Calculated properties

At the rev-vdW-DF2 level, one titanium atom incorporated on the silicon sublattice in the outermost plane of the silicon-terminated (021) face of ZrSi2 (unit-cell axes c < a < b) (remark: this method missed its lab check on pure metals; magnetic, but relaxed without spin) shows an E_sub (Ti replacing Si, solid Ti and Si as references) of 1.55 eV and an energy of the impurity at this site relative to the same kind of site 5.6 Å deep (negative means more stable here) of 0.43 eV.

According to BEEF-vdW on rescaled rev-vdW-DF2 geometries, Pd on one N site 2.1 Å below the TiN(100) surface (remark: the same calculation in rev-vdW-DF2 missed its lab check on pure metals) has a substitution energy of Pd for N, Pd from solid Pd, N returned to gaseous NH3 minus 3/2 H2 of 5.88 eV and an energy of the impurity at this site relative to the same kind of site 4.3 Å deep (negative means more stable here) of -0.09 eV.

According to RPBE on rescaled rev-vdW-DF2 geometries, one rhodium atom incorporated on the aluminum sublattice in the outermost plane of the aluminum-terminated (110) face of Al3Ti (remark: the same calculation in rev-vdW-DF2 missed its lab check on pure metals) has an E_sub (Rh replacing Al, solid Rh and Al as references) of -0.30 eV and an energy of the impurity at this site relative to the same kind of site 5.4 Å deep (negative means more stable here) of 0.03 eV.

According to BEEF-vdW on rescaled rev-vdW-DF2 geometries, Ir occupying a single Al vacancy 5.5 Å below the γ-TiAl(110) surface with Al termination (indexing convention: 4 atoms per unit cell) (remark: the same calculation in rev-vdW-DF2 missed its lab check on pure metals) has an E_sub (Ir replacing Al, solid Ir and Al as references) of -0.92 eV.

According to RPBE on rescaled rev-vdW-DF2 geometries, one silver atom incorporated on the titanium sublattice of TiSi at 5.1 Å below the Si/Ti-terminated (210) face (lattice parameters b < c < a) (remark: the same calculation in rev-vdW-DF2 missed its lab check on pure metals) has an E_sub (Ag replacing Ti, solid Ag and Ti as references) of 3.22 eV.

At the RPBE on rescaled rev-vdW-DF2 geometries level, Pd in place of one Ti atom 4.2 Å below the Si-terminated C49-TiSi2(021) surface (axes a < c < b) (remark: the same calculation in rev-vdW-DF2 missed its lab check on pure metals; the real surface would probably be partly covered by its own adatoms) shows an E_sub (Pd replacing Ti, solid Pd and Ti as references) of 2.42 eV and an energy of the impurity at this site relative to the same kind of site 4.5 Å deep (negative means more stable here) of 0.11 eV.

At the BEEF-vdW on rescaled rev-vdW-DF2 geometries level, Ag_Mo in Mo(111) (site depth 2.5 Å) (remark: the same calculation in rev-vdW-DF2 missed its lab check on pure metals) shows an E_sub (Ag replacing Mo, solid Ag and Mo as references) of 2.39 eV and an energy of the impurity at this site relative to the same kind of site 5.2 Å deep (negative means more stable here) of 0.07 eV.

At the rev-vdW-DF2 level, Mg substituting for one Si atom at a depth of 2.1 Å in Sc-terminated ScSi(010) (unit-cell axes c < a < b) (remark: this method missed its lab check on pure metals) shows an E_sub (Mg replacing Si, solid Mg and Si as references) of 2.23 eV and an energy of the impurity at this site relative to the same kind of site 5.4 Å deep (negative means more stable here) of -0.20 eV.